According to a mean-field microkinetic model on optB88-vdW//rev-vdW-DF2 (worse than guessing on published processes), thermal ALD of ZrSi2 on Si-terminated ZrSi2(021) (axes c < a < b) from ZrCp2Cl2, then SiH4, then H2 (doses: 10 Pa for 2 s then 100 Pa for 10 s then 100 Pa for 10 s, with 5 s purges) (remark: this model missed its lab check; the model has no sink for the precursor's carbon, so any that stays limits growth; no growth of ZrSi2, with solid SiC favoured; that may be false, as this functional puts deposition too far uphill) has a net growth per cycle (GPC) of Si at 400 °C of 0.24 atoms/nm² and a net growth per cycle (GPC) of Zr at 400 °C of 0.12 atoms/nm².

According to a mean-field microkinetic model on rev-vdW-DF2 (worse than guessing on published processes), thermal ALD TiSi2 on an Si-terminated C49-TiSi2 (021) substrate (a < c < b axis convention), with a Ti(CH3)Cl3 dose followed in turn by SiCl4 and H2 doses (doses: 10 Pa for 2 s then 100 Pa for 10 s then 100 Pa for 10 s, with 5 s purges) (remark: this model missed its lab check; the model has no sink for the precursor's carbon, so any that stays limits growth; no growth of TiSi2, with solid C favoured; that may be false, as this functional puts deposition too far uphill) has a net growth per cycle (GPC) of Si at 400 °C of 0.00 atoms/nm² and a net growth per cycle (GPC) of Ti at 400 °C of 0.00 atoms/nm².